wurtzite GaN doped with 8.33% Sc on the cation sites ((0001) film, equibiaxial strain -2%, one SQS realization (Ga44Sc4N48), single polarization domain) was studied in LDA (remark: the same calculation in r2SCAN+rVV10 missed its lab check), where its d33,f along the film normal equals 1.69 pm/V.
Within r2SCAN on r2SCAN+rVV10 geometries, an S atom (bonded to O and Cl, and to Al of the surface) of intact adsorbed SOCl2 on pristine RuAl (110) facet (θ = 1.00 nm⁻²) (remark: partly dissociated, with a bond stretched by over 18%; at best metastable, as a reacted form is lower) is found to have a S Bader charge (ground state) of 0.79 e, a Bader charge on core-ionised S, counting the hole's positive charge of 0.51 e and a number of electrons gained by the adsorbate on core-hole formation from Bader analysis, which overestimates the charge transfer of 0.98.